DFT results

formula; system; functional; remark; result
gas-phase reaction Ag(hfac)(NMe3) → Ag(hfac) + NMe3; hfac: hexafluoroacetylacetonato; a collision-limit estimate on ωB97M(2)//PBE0-D3(BJ); not checked against measurements; "log10 of an upper bound on the high-pressure rate constant in s⁻¹ (200 °C) 4.9; log10 of an upper bound on the high-pressure rate constant in s⁻¹ (300 °C) 7.3; log10 of an upper bound on the high-pressure rate constant in s⁻¹ (400 °C) 8.9"
gas-phase reaction RhF → Rh + F; -; a collision-limit estimate on r²SCAN-D4//PBE0-D3(BJ); "not checked against measurements; spin-orbit coupling is treated only roughly; a ground state's spin is unsure; the program warned about an electronic state"; "log10 of an upper bound on the high-pressure rate constant in s⁻¹ (200 °C) -32.4; log10 of an upper bound on the high-pressure rate constant in s⁻¹ (300 °C) -24.1; log10 of an upper bound on the high-pressure rate constant in s⁻¹ (400 °C) -18.3"
gas-phase reaction CrI3 → CrI2 + I; -; a collision-limit estimate on PBE0-D3(BJ); not checked against measurements; "log10 of an upper bound on the high-pressure rate constant in s⁻¹ (200 °C) -0.5; log10 of an upper bound on the high-pressure rate constant in s⁻¹ (300 °C) 2.5; log10 of an upper bound on the high-pressure rate constant in s⁻¹ (400 °C) 4.6"
the gas-phase reaction PH2(iBu) → PH2 + iBu; -; a collision-limit estimate on r²SCAN-D4//PBE0-D3(BJ); not checked against measurements; "log10 of an upper bound on the high-pressure rate constant in s⁻¹ (200 °C) -10.2; log10 of an upper bound on the high-pressure rate constant in s⁻¹ (300 °C) -5.0; log10 of an upper bound on the high-pressure rate constant in s⁻¹ (400 °C) -1.5"
gas-phase reaction ScCp2(vinyl) → ScCp2 + vinyl; -; a collision-limit estimate on PBE0-D3(BJ); not checked against measurements; "log10 of an upper bound on the high-pressure rate constant in s⁻¹ (200 °C) -12.2; log10 of an upper bound on the high-pressure rate constant in s⁻¹ (300 °C) -6.7; log10 of an upper bound on the high-pressure rate constant in s⁻¹ (400 °C) -2.9"
the gas-phase reaction Zn(nBu)Cl → ZnCl + nBu; -; a collision-limit estimate on ωB97M-V//PBE0-D3(BJ); not checked against measurements; "log10 of an upper bound on the high-pressure rate constant in s⁻¹ (200 °C) -13.7; log10 of an upper bound on the high-pressure rate constant in s⁻¹ (300 °C) -8.0; log10 of an upper bound on the high-pressure rate constant in s⁻¹ (400 °C) -4.0"
gas-phase reaction Pt(CO)3(CNMe) → Pt(CO)3 + CNMe; CNMe: methyl isocyanide; a collision-limit estimate on ωB97M-V//PBE0-D3(BJ); not checked against measurements; "log10 of an upper bound on the high-pressure rate constant in s⁻¹ (200 °C) 10.4; log10 of an upper bound on the high-pressure rate constant in s⁻¹ (300 °C) 11.7; log10 of an upper bound on the high-pressure rate constant in s⁻¹ (400 °C) 12.5"
gas-phase reaction Co(CO)2(NO)(PH3) → Co(CO)(NO)(PH3) + CO; -; a collision-limit estimate on PBE0-D3(BJ); "not checked against measurements; the functionals disagree widely"; "log10 of an upper bound on the high-pressure rate constant in s⁻¹ (200 °C) 2.2; log10 of an upper bound on the high-pressure rate constant in s⁻¹ (300 °C) 5.1; log10 of an upper bound on the high-pressure rate constant in s⁻¹ (400 °C) 7.1"
gas-phase reaction SiCl2(OH)2 → SiCl2(OH) + OH; -; a collision-limit estimate on ωB97M-V//PBE0-D3(BJ); not checked against measurements; "log10 of an upper bound on the high-pressure rate constant in s⁻¹ (200 °C) -42.2; log10 of an upper bound on the high-pressure rate constant in s⁻¹ (300 °C) -31.6; log10 of an upper bound on the high-pressure rate constant in s⁻¹ (400 °C) -24.1"
gas-phase reaction Hf(NMe2)3(NiPr2) → Hf(NMe2)3 + NiPr2; -; a collision-limit estimate on PBE0-D3(BJ); not checked against measurements; "log10 of an upper bound on the high-pressure rate constant in s⁻¹ (200 °C) -21.0; log10 of an upper bound on the high-pressure rate constant in s⁻¹ (300 °C) -13.8; log10 of an upper bound on the high-pressure rate constant in s⁻¹ (400 °C) -8.7"
gas-phase reaction [GaH2(NMe2)]2 → 2 GaH2(NMe2); -; a collision-limit estimate on r²SCAN-D4//PBE0-D3(BJ); not checked against measurements; "log10 of an upper bound on the high-pressure rate constant in s⁻¹ (200 °C) -1.0; log10 of an upper bound on the high-pressure rate constant in s⁻¹ (300 °C) 2.5; log10 of an upper bound on the high-pressure rate constant in s⁻¹ (400 °C) 5.0"
gas-phase reaction Se(SiMe3)Cl → SeCl + SiMe3; -; a collision-limit estimate on CCSD(T)//PBE0-D3(BJ); not checked against measurements; "log10 of an upper bound on the high-pressure rate constant in s⁻¹ (200 °C) -18.3; log10 of an upper bound on the high-pressure rate constant in s⁻¹ (300 °C) -12.0; log10 of an upper bound on the high-pressure rate constant in s⁻¹ (400 °C) -7.5"
gas-phase reaction [InHMe2]2 → 2 InHMe2; -; a collision-limit estimate on ωB97M(2)//PBE0-D3(BJ); not checked against measurements; "log10 of an upper bound on the high-pressure rate constant in s⁻¹ (200 °C) 8.4; log10 of an upper bound on the high-pressure rate constant in s⁻¹ (300 °C) 10.4; log10 of an upper bound on the high-pressure rate constant in s⁻¹ (400 °C) 11.8"
gas-phase reaction [ZrPh4]2 → 2 ZrPh4; -; a collision-limit estimate on PBE0-D3(BJ); "not checked against measurements; at the collision or kT/h limit"; "log10 of an upper bound on the high-pressure rate constant in s⁻¹ (200 °C) 13.0; log10 of an upper bound on the high-pressure rate constant in s⁻¹ (300 °C) 13.1"
the gas-phase reaction SiHBr3 → SiHBr2 + Br; -; a collision-limit estimate on CCSD(T)//PBE0-D3(BJ); not checked against measurements; "log10 of an upper bound on the high-pressure rate constant in s⁻¹ (200 °C) -24.2; log10 of an upper bound on the high-pressure rate constant in s⁻¹ (300 °C) -17.0; log10 of an upper bound on the high-pressure rate constant in s⁻¹ (400 °C) -11.9"
gas-phase reaction GaEt3(NMe3) → GaEt3 + NMe3; -; a collision-limit estimate on ωB97M(2)//PBE0-D3(BJ); not checked against measurements; "log10 of an upper bound on the high-pressure rate constant in s⁻¹ (200 °C) 9.1; log10 of an upper bound on the high-pressure rate constant in s⁻¹ (300 °C) 10.7; log10 of an upper bound on the high-pressure rate constant in s⁻¹ (400 °C) 11.8"